With DFT-r2SCAN, we obtain for MgNb2Co2 (P4/mbm) an ε_2 at 3 eV excluding the intraband (Drude) term of 26 and an ε_2 at 5 eV excluding the intraband (Drude) term of 8.8.
With DFT-r2SCAN, we obtain for Ca3ScHf2As6 (C2/m) an ε_2 at 0.5 eV excluding the intraband (Drude) term of 15, an ε_2 at 0.75 eV excluding the intraband (Drude) term of 11, an ε_2 at 1 eV excluding the intraband (Drude) term of 5.8, an ε_2 at 1.25 eV excluding the intraband (Drude) term of 9.0, an ε_2 at 1.5 eV excluding the intraband (Drude) term of 14 and an ε_2 at 2 eV excluding the intraband (Drude) term of 13.
With r2SCAN+rVV10, we obtain for C20H20AsF6O4S12 (P-1) an ε_2 at 0.5 eV excluding the intraband (Drude) term of 0.03, an ε_2 at 0.75 eV excluding the intraband (Drude) term of 0.00, an ε_2 at 1 eV excluding the intraband (Drude) term of 0.00, an ε_2 at 1.25 eV excluding the intraband (Drude) term of 0.05, an ε_2 at 1.5 eV excluding the intraband (Drude) term of 0.71 and an ε_2 at 2 eV excluding the intraband (Drude) term of 0.11.
Calculations on Ba3Ag2Sn4 (C2/m) with DFT-r2SCAN yield an ε_2 at 3 eV excluding the intraband (Drude) term of 11 and an ε_2 at 5 eV excluding the intraband (Drude) term of 5.8.